DFT results

Calculations on the band of the umbrella of CH3 bonded to Si (3 modes per cell) at the reacting site after the step O-H* + SiMe3(NMe2) → O-SiMe3* + HNMe2 on α-quartz SiO2(10-10) with 7.6 vicinal silanols per nm² (1.3 nm² cell) with r²SCAN+rVV10 (remark: such values missed their lab check in r2SCAN+rVV10; the product may have lower forms) yield a minimum harmonic wavenumber among the band's modes of 1267 1/cm, a highest harmonic frequency in the band of 1278 1/cm, a harmonic IR band position for out-of-plane polarization of 1276 1/cm and a harmonic wavenumber for an electric field parallel to the surface of 1269 1/cm.